[ωB97M-V//r²SCAN+rVV10] SiMe4 adsorbed on GaN(0001), with NH2 on three in four of the top Ga atoms and NH3 on the rest, associative (non-dissociative) adsorption at 0.95 nm⁻² (remark: not checked against measurements; the slab has an unscreened polarization field): E_ads (negative for stable adsorption) = -0.38 eV